Crystal  Symmetry  Case  Method  Remark  Isotropic ²⁹Si hyperfine coupling a [MHz]  Axial ²⁹Si hyperfine coupling b (A∥ = a + 2b) [MHz]
3C-SiC  F-43m  B on C's site next to B on Si's site, 3C polytype, charge -1, spin 1/2, about C3v symmetry, nucleus: Si with 4 C at 1.88 to 1.89 Å, 4.79 Å from the atom with the most spin, mean of 3 alike  PBEsol on HSE06 geometries  the isotropic part lacks core polarization  -1.00  -0.58
Si  -  In_Si–Niᵢ complex, charge 0, spin 1/2, about Cs symmetry, nucleus: Si with 4 Si at 2.36 Å, 5.89 Å from the atom with the most spin, mean of 2 alike  r2SCAN on HSE06 geometries  the isotropic part lacks core polarization  -17.6  -2.97